Simulation summary

When TiAgLiF6 (P-31c) is calculated with DFT-r2SCAN, the electron DOS effective mass is 20 mₑ, the conduction band effective density of states N_c at room temperature is 2.2e+21 cm^-3, the energy distance from the lowest conduction band to the next is 0.00 eV, the hole mass is 8.9 mₑ, the hole DOS effective mass is 14 mₑ and the N_V (300 K) is 1.3e+21 cm^-3.
We ran DFT-r2SCAN on NpScLaO6 (P-31c) and found that its electron DOS effective mass is 21 mₑ, its conduction band effective density of states N_c at room temperature is 2.4e+21 cm^-3, its CB1–CB2 separation within the CBM spin channel is 0.00 eV, its separation between E_c↑ and E_c↓ is 0.08 eV, its hole DOS effective mass is 24 mₑ and its N_V (300 K) is 2.9e+21 cm^-3.
When K7O2ICl2 (I4/mmm) is calculated with r2SCAN+rVV10, the electron DOS effective mass is 0.53 mₑ, the conduction band effective density of states N_c at room temperature is 9.6e+18 cm^-3, the energy distance from the lowest conduction band to the next is 1.05 eV, the hole mass is 1.9 mₑ, the hole DOS effective mass is 5.3 mₑ and the N_V (300 K) is 3.1e+20 cm^-3.
We ran DFT-r2SCAN on IrBa2Rb2O6 (C2/m) and found that its electron DOS effective mass is 9.6 mₑ, its conduction band effective density of states N_c at room temperature is 7.4e+20 cm^-3, its CB1–CB2 separation within the CBM spin channel is 0.02 eV, its hole mass is 6.2 mₑ, its hole DOS effective mass is 7.9 mₑ and its N_V (300 K) is 5.6e+20 cm^-3.